First-principles data

At the r2SCAN+rVV10 level, a single Mo adatom on bare TiC(100) (remark: this method missed its lab check on metal adatoms) shows an adsorption energy relative to the free atom (negative = bound) of -3.213 eV.